DFT results

| formula | space group | functional | result | experimental value |
|---|---|---|---|---|
| magnetite (Fe3O4) | - | HSE06 hybrid DFT | largest on-site spin moment 4.025 μ_B | ordered moment = 3.82 μB (for Fe, A site, polarized neutron diffraction) |
| MgInF5 | Immm, #71 | HSE06 hybrid DFT | calculated direct gap E_g,dir 6.530 eV | - |